DFT results

1. Na3AuCo4O8 (Imm2): r²SCAN+rVV10 (remark: doubtful: it includes the strain energy of another functional's geometry) mixing enthalpy with respect to P63/mmc AuCoO2 and P63/mmc NaCoO2 52.55 meV atom⁻¹